Simulation summary

## gas-phase protolysis TiCpCl3 + HCOOH → Ti(HCOO)CpCl2 + HCl
r²SCAN-D4//ωB97X-D3(BJ) results
remark: the same calculation in ωB97M-V missed its lab check on transition metals' reaction enthalpies
enthalpy of reaction at 298 K: 18.8 kJ/mol

## gas-phase proton-transfer reaction RuF5 + N2H4 → Ru(NH2NH)F4 + HF
PW6B95-D3(BJ)//ωB97X-D3(BJ) results
remark: the same calculation in ωB97M-V missed its lab check on transition metals' reaction enthalpies; spin-contaminated
enthalpy of reaction at 298 K: -195.3 kJ/mol